- Rh-Co-Ag compound Rh3Co4Ag (Pmm2, No. 25): DFT (r2SCAN) formation energy 0.13 eV/atom
- Cu6TaVTe8 (copper tantalum vanadium telluride) (P-4m2, No. 115): hybrid DFT (HSE06) calculated band gap 1.45 eV
- ordered Sn3.5Ge2.5C (Cm, No. 8): PET-MAD-S 1.6 (machine-learned potential) lowest optical phonon at the zone centre (negative if imaginary) 38.41 cm⁻¹
- CdZrSi2O7 (C2): DFT (PBEsol) volume 12.4 Å³/atom